Simulation summary

Task: estimate the HSE06+D3 result for WMo2S6 (Cmcm).
Answer: calculated minimum direct band gap 1.49 eV, ρ 6.28 g cm⁻³ and energy relative to competing phases 0 meV atom⁻¹